Computed values

crystal	symmetry	theory	result
AcAuGa6	P4/mmm, tetragonal	r2SCAN	D(E_F) with spin-orbit interaction 0.22 per eV per atom
Ni2RhSb	I-4m2	r2SCAN	D(E_F) with spin-orbit interaction 0.69 per eV per atom
Ca4Pt2N	I4/mmm, tetragonal	r2SCAN	D(E_F) with spin-orbit interaction 0.47 per eV per atom; SOC-corrected cohesive energy 4.13 eV/atom
AuCu3-type UIr3	-	r2SCAN	D(E_F) with spin-orbit interaction 1.06 per eV per atom